Crystal, Symmetry, Functional, Remark, Highest optical phonon frequency at Γ [cm^-1]
InScAl2N4, I-4, GGA-PBEsol, without LO-TO splitting, 673